DFT results

Compound & System & Functional & Remark & Result \\
\hline
HfO2/SiO2 on Si0.75Ge0.25(001) strained to Si & Si atom (bonded to 3 Si at 2.36 to 2.38 Å and 1 Ge at 2.42 Å; 5.6 Å from the defect's centre; 1.7 Å into the Si0.75Ge0.25 from the Si0.75Ge0.25/SiO2 interface at the channel's upper face) at interstitial H (charge 0; spin moment 1 μB; 1.4 Å into the amorphous SiO2 from the Si0.75Ge0.25/SiO2 interface at the channel's upper face) in a stack & PBEsol ΔSCF on HSE06 geometries & atoms' shifts narrowly missed their lab check; one small model of the interface; the alloy is an ordered stand-in; the frozen core made Si's shifts 12% too large in test molecules & Si 2p core-level shift in the initial-state approximation, with respect to the same atom in the absence of the defect -0.02 eV; ΔEB^final(Si 2p), screening term only, vs. the same atom without the defect -0.01 eV \\
aluminum arsenide & beryllium substituting for aluminum adjacent to silicon substituting for aluminum, charge 0, atom: Si with 4 As at 2.38 to 2.41 Å, part of the defect & r2SCAN ΔSCF & such values missed their lab check; one k-point can split like atoms by about 0.3 eV; the frozen core may make Si's shifts 10 to 20% too large & initial-state contribution to the Si 2p core-level shift relative to substitutional Si on the Al site in charge state +1 -0.37 eV \\